First-principles data

## orthorhombic iridium sesquisulfide in Pbcn
r²SCAN results
V/N: 16 Å^3/atom

## trigonal CdSb2O6 in P-31m
r²SCAN results
DOS effective mass of electrons m_de: 0.27 m_e
smallest principal value of the conduction-band effective mass tensor: 0.26 m_e
m*_e along the heaviest axis: 0.31 m_e
energy of the next band above the CBM at the same k-point, relative to the CBM: 4.15 eV
valence-band DOS effective mass: 12.73 m_e
m_h* along the lightest direction: 1.85 m_e